{"compound": "ZrTa5C6", "space_group": "No. 164", "system": "neutral carbon interstitial, periodic cell with 36 atoms", "method": "GGA-PBE", "electronic DOS in a window of about ±0.4 eV centered on the Fermi energy [states/eV per atom]": 0.303}
{"compound": "PtZn2", "space_group": "No. 225", "method": "AM05", "electronic DOS in a window of about ±0.4 eV centered on the Fermi energy [states/eV per atom]": 0.314}